Computed values

DFT (LDA) gives Zr₂Ni₂InSb in No. 115 a density of 8.20 g/cm³, an energy above competing phases of 7 meV/atom and a states at Fermi level of 0.02 per eV per atom. r2SCAN+D4 predicts that Nb₂S₅ in No. 150 has a bulk modulus of 10 GPa. r2SCAN+rVV10 predicts that LiZn₂GaS₄ in No. 31 has a net moment of 0.00 μB/atom. DFT (r2SCAN) gives Heusler YAu₂In in No. 225 a net moment of 0.00 μB/atom.